At the PET-OMat-S (machine-learned potential) level, VNbN2 (space group P3m1) shows a formation enthalpy of -0.81 eV atom⁻¹.